DFT results

NiSiAsO (P4/nmm) / r2SCAN / E_f -0.57 eV per atom
Mg₃Pd (Cmcm) / r2SCAN / palladium electric field gradient (V_zz) -4.56 ×10²¹ V/m² / asymmetry parameter η of the Pd EFG tensor 0.06 / size of the Pd NMR quadrupolar coupling C_Q 72.8 MHz / highest zero-field quadrupole resonance frequency of the Pd nuclei 21.8 MHz
BaZnAl (Cmcm) / r²SCAN+rVV10 / Ba 5d projected DOS at the Fermi level (states/eV per Ba atom) 0.68 / Zn 3d projected DOS at the Fermi level (states/eV per Zn atom) 0.012 / Al 3p projected DOS at the Fermi level (states/eV per Al atom) 0.36
SiBiP (Pc) / r²SCAN+rVV10 / Si 3p projected DOS at the Fermi level (states/eV per Si atom) 0.011 / Bi 6s projected DOS at the Fermi level (states/eV per Bi atom) 0.025 / Bi 6p projected DOS at the Fermi level (states/eV per Bi atom) 0.33 / P 3p projected DOS at the Fermi level (states/eV per P atom) 0.023
Pd₁₂Cu₆Al (R3̄) / r2SCAN / Pd 4d orbital occupancy per atom 9.4 / centroid of the occupied Pd 4d PDOS (E_F = 0) -2.68 eV / Cu 3d orbital occupancy per atom 9.8 / centroid of the occupied Cu 3d PDOS (E_F = 0) -2.14 eV / Al 3p orbital occupancy per atom 2.0 / centroid of the occupied Al 3p PDOS (E_F = 0) -3.91 eV
La₂Ag₃Ga (Pmm2) / r2SCAN / first-neighbor distance r(Ag–Ga) 2.68 Å / minimum Ag–Ag interatomic distance 2.79 Å / first-neighbor distance r(La–Ag) 3.27 Å
C₁₅H₁₃NO (Cc) / r²SCAN+rVV10 / C 2p orbital occupancy per atom 2.8 / normalized first moment of the occupied C 2p projected density of states about the VBM -4.98 eV / H 1s orbital occupancy per atom 0.7 / normalized first moment of the occupied H 1s projected density of states about the VBM -5.98 eV / O 2p orbital occupancy per atom 4.7 / normalized first moment of the occupied O 2p projected density of states about the VBM -3.65 eV
Hf₅Mn₄Rh (P4/mmm) / r2SCAN / Hf 5d projected DOS at the Fermi level (states/eV per Hf atom) 0.52 / Mn 3d projected DOS at the Fermi level (states/eV per Mn atom) 0.78 / Rh 4d projected DOS at the Fermi level (states/eV per Rh atom) 0.34
scheelite dysprosium orthovanadate / r²SCAN shifted to the HSE06 gap / n_o(589 nm) 2.27 / RI at 589 nm (along c) 2.15
LiAmSe2 (R-3m) / r2SCAN / volume-specific absorption cross-section σ_abs/V of a small sphere in H₂O (400–700 nm) 10 μm²/μm³ / volume-specific absorption cross-section σ_abs/V of a small sphere in H₂O (700–1350 nm) 7.3 μm²/μm³
Tl₂PaU₂S₆ (C2/m) / r²SCAN+rVV10 / E_f -1.46 eV per atom
Ti₂CrIn (P4/mmm) / r2SCAN / Ti 3d orbital occupancy per atom 2.9 / centroid of the occupied Ti 3d PDOS (E_F = 0) -1.60 eV / Cr 3d orbital occupancy per atom 5.3 / centroid of the occupied Cr 3d PDOS (E_F = 0) -1.50 eV / In 5s orbital occupancy per atom 1.1 / centroid of the occupied In 5s PDOS (E_F = 0) -6.30 eV